{"compound": "B1 zirconium mononitride", "method": "DFT (PBEsol)", "remark": "doubtful", "mean Fermi velocity ⟨vF⟩ [10⁵ m/s]": 10.37}
{"compound": "NbMo2", "space_group": "P-3m1", "system": "+2.4% biaxial strain in the (0001) plane", "method": "PBEsol+SOC", "remark": "doubtful", "mean Fermi velocity ⟨vF⟩ [10⁵ m/s]": 7.107}
{"compound": "4H-gold", "space_group": "P6_3/mmc", "method": "LDA (VWN)", "remark": "doubtful", "mean Fermi velocity ⟨vF⟩ [10⁵ m/s]": 12.91}
{"compound": "orthorhombic selenium", "space_group": "Pbam", "method": "PBE+D3(BJ)", "remark": "doubtful", "mean Fermi velocity ⟨vF⟩ [10⁵ m/s]": 11.25}
{"compound": "trigonal CoZnO2", "space_group": "P3m1", "method": "DFT (PBEsol)", "remark": "not the ground state", "mean Fermi velocity ⟨vF⟩ [10⁵ m/s]": 1.028, "degree of spin polarisation around EF [%]": -73.77, "largest local magnetic moment (spin contribution) [Bohr magnetons]": 2.288}
{"compound": "rhombohedral La2NP", "space_group": "R-3m", "system": "-4.5% biaxial strain in the (0001) plane, other dimensions held", "method": "DFT (PBE)", "mean Fermi velocity ⟨vF⟩ [10⁵ m/s]": 3.516, "elastic strain energy [meV per atom]": 66.50, "average of the two in-plane principal stresses (tension taken as positive) [GPa]": -11.11}
{"compound": "cubic Au3In", "space_group": "Pm-3m", "method": "DFT (r2SCAN)", "remark": "doubtful", "mean Fermi velocity ⟨vF⟩ [10⁵ m/s]": 12.68}
{"compound": "WMoN2", "space_group": "P3m1", "method": "DFT (PBEsol)", "remark": "doubtful: the k-mesh, or the interpolation on it, may be too coarse", "mean Fermi velocity ⟨vF⟩ [10⁵ m/s]": 3.572}
{"compound": "tetragonal CoAgAl", "space_group": "I4mm", "system": "+1.6% uniaxial strain along [001]", "method": "rev-vdW-DF2", "mean Fermi velocity ⟨vF⟩ [10⁵ m/s]": 4.498, "elastic strain energy [meV per atom]": 0.767, "axial stress under uniaxial loading (tensile positive) [GPa]": 1.066}
{"compound": "cubic CdAg", "space_group": "Pm-3m", "method": "optB88-vdW", "remark": "doubtful", "mean Fermi velocity ⟨vF⟩ [10⁵ m/s]": 14.65}
{"compound": "cubic Li2InCd", "space_group": "Fm-3m", "system": "at 2 GPa", "method": "DFT (r2SCAN)", "remark": "doubtful", "mean Fermi velocity ⟨vF⟩ [10⁵ m/s]": 13.18}
{"compound": "L12 hafnium trialuminide", "space_group": "Pm-3m", "method": "DFT (LDA)", "remark": "doubtful", "mean Fermi velocity ⟨vF⟩ [10⁵ m/s]": 7.664}
{"compound": "NiAs-type chromium antimonide", "method": "DFT (LDA)", "remark": "doubtful", "mean Fermi velocity ⟨vF⟩ [10⁵ m/s]": 3.535}
{"compound": "trigonal PbGaSnH", "space_group": "P3m1", "method": "DFT (r2SCAN)", "mean Fermi velocity ⟨vF⟩ [10⁵ m/s]": 5.797}
{"compound": "orthorhombic Ti2SiSn", "space_group": "Pmmm", "method": "DFT (PBEsol)", "remark": "doubtful", "mean Fermi velocity ⟨vF⟩ [10⁵ m/s]": 3.464}
{"compound": "MgSnSb2", "space_group": "R3m", "method": "LDA+SOC", "mean Fermi velocity ⟨vF⟩ [10⁵ m/s]": 3.624}
{"compound": "L11 NiCu", "space_group": "R-3m", "method": "AM05", "mean Fermi velocity ⟨vF⟩ [10⁵ m/s]": 3.340, "largest local magnetic moment (spin contribution) [Bohr magnetons]": 0.187}
{"compound": "rhombohedral InGaNSb", "space_group": "R3m", "system": "+1.6% biaxial strain in the (0001) plane", "method": "DFT (PBEsol)", "remark": "doubtful", "mean Fermi velocity ⟨vF⟩ [10⁵ m/s]": 4.044, "elastic strain energy [meV per atom]": 3.998}
{"compound": "Lu", "space_group": "P63/mmc", "system": "at 4 GPa", "method": "DFT (PBE)", "remark": "doubtful", "mean Fermi velocity ⟨vF⟩ [10⁵ m/s]": 3.145}
{"compound": "trigonal AgCuAl", "space_group": "P3m1", "method": "DFT (PBE)", "mean Fermi velocity ⟨vF⟩ [10⁵ m/s]": 9.301}
{"compound": "tetragonal LiMg", "space_group": "P4/mmm", "method": "DFT (PBE)", "remark": "doubtful", "mean Fermi velocity ⟨vF⟩ [10⁵ m/s]": 9.123}
{"compound": "CdHgTe2", "space_group": "P-6m2", "system": "at 1 GPa", "method": "DFT (PBE)", "mean Fermi velocity ⟨vF⟩ [10⁵ m/s]": 3.031}
{"compound": "trigonal AuGaSe2", "space_group": "P3m1", "system": "on the lattice of AuInSe2", "method": "DFT (PBE)", "remark": "doubtful", "mean Fermi velocity ⟨vF⟩ [10⁵ m/s]": 4.014}
{"compound": "hexagonal yttrium dicarbide", "space_group": "P6/mmm", "method": "PW91", "remark": "doubtful", "mean Fermi velocity ⟨vF⟩ [10⁵ m/s]": 6.479}
{"compound": "hexagonal niobium arsenide", "space_group": "P6_3mc", "method": "revTPSS", "mean Fermi velocity ⟨vF⟩ [10⁵ m/s]": 1.845}
{"compound": "rhombohedral Hg2SSe", "space_group": "R-3m", "method": "DFT (PBEsol)", "mean Fermi velocity ⟨vF⟩ [10⁵ m/s]": 6.096}
{"compound": "MoAlN2", "space_group": "P4/mmm", "system": "on the lattice of MoVN2", "method": "DFT (PBEsol)", "mean Fermi velocity ⟨vF⟩ [10⁵ m/s]": 5.595}
{"compound": "hexagonal SnGe", "space_group": "P6_3/mmc", "method": "PBE+D3(BJ)", "remark": "doubtful", "mean Fermi velocity ⟨vF⟩ [10⁵ m/s]": 10.31}
{"compound": "MnFeTe2", "space_group": "P-3m1", "method": "DFT (PBE)", "mean Fermi velocity ⟨vF⟩ [10⁵ m/s]": 3.629, "largest local magnetic moment (spin contribution) [Bohr magnetons]": 3.528}
{"compound": "trigonal Hg2PCl", "space_group": "P3m1", "system": "on the lattice of Cd2PCl", "method": "DFT (PBEsol)", "remark": "doubtful", "mean Fermi velocity ⟨vF⟩ [10⁵ m/s]": 3.997}
{"compound": "L12 Pd3Au", "space_group": "Pm-3m", "system": "+2% biaxial strain in the (110) plane, other dimensions held", "method": "DFT (PBEsol)", "remark": "doubtful", "mean Fermi velocity ⟨vF⟩ [10⁵ m/s]": 2.480}
{"compound": "Au3Cd", "space_group": "Pm-3m", "method": "SCAN", "remark": "doubtful", "mean Fermi velocity ⟨vF⟩ [10⁵ m/s]": 11.44}